DFT results

Formula  Space group  System  Functional  Result
CaTi$_{2}$O$_{5}$  Pbam  temp. 600 K  DFT (r2SCAN)  lattice heat conductivity 2.3 W/m-K; lattice thermal conductivity κ$_{pure}$ of isotopically pure material 2.3 W/m-K; κ$_{L}$ at 100 nm grain size 2.1 W/m-K; thermal diffusivity α (lattice only) 0.70 mm²/s; isochoric heat capacity per unit volume 3.24 MJ/(m³ K); C$_{v}$-weighted anharmonic phonon linewidth as % of frequency 7.6
K$_{3}$Gd(PO$_{4}$)$_{2}$  P2$_{1}$/m  temp. 300 K  DFT (r2SCAN)  lattice thermal conductivity (κ$_{l}$) along [100] 0.96 W/m-K; b-direction phonon thermal conductivity k$_{ph}$ 1.4 W/m-K; lattice part of the thermal conductivity along c 1.2 W/m-K
Ca$_{6}$P$_{3}$N  R$\bar{3}$  temp. 300 K  r2SCAN+rVV10  lattice thermal conductivity (κ$_{l}$) along [100] 3.9 W/m-K; b-direction phonon thermal conductivity k$_{ph}$ 3.9 W/m-K; lattice part of the thermal conductivity along c 3.5 W/m-K
ilmenite-type manganese metagermanate  R$\bar{3}$  temp. 600 K  r2SCAN+U  lattice thermal conductivity (κ$_{l}$) along [100] 5.7 W/m-K; b-direction phonon thermal conductivity k$_{ph}$ 5.7 W/m-K; lattice part of the thermal conductivity along c 4.0 W/m-K